Simulation summary

PBEsol run on Pb4CdTe5 (I4/mmm, No. 139), +1% (001) biaxial strain finished: total energy per atom referenced to zero strain = 2.269 meV per atom, mean in-plane normal stress in the tension-positive convention = 1.142 GPa
GFN1-xTB (tight binding) run on Pb5SnSe6 (P-3m1), +3% uniaxial strain along [0001] finished: total energy per atom referenced to zero strain = 3.660 meV per atom, uniaxial stress σ (positive in tension) = 1.586 GPa
PBEsol run on ordered Cd0.8Hg0.2Se0.4Te0.6 (R3m, No. 160), under uniaxial strain of +3.6% in the [11-20] direction finished: total energy per atom referenced to zero strain = 4.821 meV per atom, uniaxial stress σ (positive in tension) = 1.401 GPa
PET-OMAD-S (machine-learned potential) run on ordered Ga0.375Al0.625P0.125As0.875 (Pm, No. 6), +1.6% [001] uniaxial strain, lateral dimensions fixed finished: total energy per atom referenced to zero strain = 2.336 meV per atom, uniaxial stress σ (positive in tension) = 2.046 GPa